sapphire (Al<sub>2</sub>O<sub>3</sub>), substitutional magnesium on the aluminum site, charge +1, spin 1, about C1 symmetry, nucleus: O with 4 Al at 1.88 to 2.04 Å, 7.21 Å from the atom with the most spin / DFT-HSE06 / net p spin on the atom (in its PAW sphere): 0.159 electrons